DFT results

compound & symmetry & method & remark & formation energy per atom [eV per atom] \\
\hline
SnCd5S4Se2 & P-3m1 & HSE & - & -0.58 \\
Hg2Li2RbCsS4 & Cmm2 & HSE & doubtful: it includes the strain energy of another functional's geometry & -0.95 \\
CrReB2 & Amm2 & SOGGA11 & - & -0.26 \\
Al3Ni4Hf & P4/mmm & LDA & - & -0.63 \\